Calculated properties

r²SCAN predicts that interstitial B in Mo3Si [Pm-3n] has a ΔV_rel, 216-site supercell of 11.6 Å^3, a shortest defect–Si distance of 1.82 Å and a Bader net charge of the boron atom forming the defect of -1.52 e.